Q: What does ωB97M-V/SMD//B3LYP-D4 give for the aqueous oxidation of the Si-P bond of SiH2(OH)-PH2 (a cluster model of phosphorus-doped silicon) by H2O2 (3 more waters included explicitly, 1 mol dm⁻³ etchant, oxidation proceeds stepwise) (remark: this method missed its lab check)?
A: The electronic energy of adduct IM1 with respect to the separated reactants is 17.8 kJ/mol and the ΔE(TS2, 2 H transfers) relative to separated reactants is 27.5 kJ/mol.

Q: What does ωB97M-V/SMD//B3LYP-D4 give for the aqueous cleavage of the Zr-O bond of Zr(OH)3-OZr(OH)3 (a cluster model of ZrO2) by HF with H3O⁺ (3 further explicit waters, etchant at 1 mol/L, its parts already together, a path on which the metal first binds the new group) (remark: this method missed its lab check; includes the metal's uptake of water; the metal may hold too few waters; forms with a further bridge, which can be much lower, were left out)?
A: The electronic energy of the 1st intermediate (target bond intact, non-water ligand added to the metal) minus the sum of the electronic energies of the isolated reactants is -264.0 kJ/mol, the ΔE(TS2, 2 H transfers) relative to separated reactants is -208.7 kJ/mol, the electronic energy of the second intermediate (bond intact, new non-water ligand on the metal) relative to separated reactants is -264.2 kJ/mol and the electronic energy of the third saddle point (Zr-O breaking) relative to the separated-reactant limit is -205.3 kJ/mol.